[transition-state theory on rev-vdW-DF2//r²SCAN+rVV10] OH-terminated amorphous SiO2 (4.1 OH nm⁻²), reaction O-H* + HfCp(OMe)3 → O-Hf(C5H5)(OMe)2* + MeOH (HfCp(OMe)3 = (cyclopentadienyl)trimethoxohafnium) at a full inhibitor layer of bis(dimethylamino)dimethylsilane (bound by SiMe2(NMe2)2 + H* → SiC4H12N* + C2H7N; 2.1 per nm²), 1.45 nm² periodic slab, gas held at 10 Pa (remark: not checked against measurements; one patch of a glass that a learned potential made; the slab has a lower form; with estimated vibrations): Arrhenius activation energy Ea with the adsorbed state as initial state, T = 250 °C = 0.73 eV, log10 of the first-order rate constant for reaction of the adsorbed species, in s⁻¹, at 250 °C = 1.3, common logarithm of the rate coefficient for the reverse process (per second) at 250 °C = 7.6, log10 of the probability of reaction per gas-surface collision at 250 °C = -12.2